Calculated properties

With DFT (PBEsol), we obtain for intermetallic PdNi2 (space group P-3m1, #164) a ρ_0λ averaged over transport directions of 4.742 10⁻¹⁶ Ω m², a basal-plane resistivity scaling figure of merit (ρ_0λ) of 4.452 10⁻¹⁶ Ω m², a c-axis resistivity scaling figure of merit (ρ_0λ) of 5.453 10⁻¹⁶ Ω m², a polycrystalline Poisson's ratio ν (Hill average) of 0.317, a v_L (polycrystal) of 5.660 km s⁻¹ and a polycrystalline shear wave velocity of 2.931 km s⁻¹.
With DFT (PBEsol), we obtain for Hf2CrCN2 (space group I4/mmm, #139) (remark: not the ground state) a ρ_0λ averaged over transport directions of 11.79 10⁻¹⁶ Ω m², a basal-plane resistivity scaling figure of merit (ρ_0λ) of 9.469 10⁻¹⁶ Ω m² and a c-axis resistivity scaling figure of merit (ρ_0λ) of 23.07 10⁻¹⁶ Ω m².
With DFT (PBE), we obtain for intermetallic NiAgCo2 (space group P4/mmm, #123) a ρ_0λ averaged over transport directions of 6.563 10⁻¹⁶ Ω m², a basal-plane resistivity scaling figure of merit (ρ_0λ) of 7.319 10⁻¹⁶ Ω m² and a c-axis resistivity scaling figure of merit (ρ_0λ) of 5.439 10⁻¹⁶ Ω m².
Calculations on intermetallic CuAg2Sn (space group Fm-3m, #225) with DFT (PBE) yield a ρ_0λ averaged over transport directions of 13.21 10⁻¹⁶ Ω m².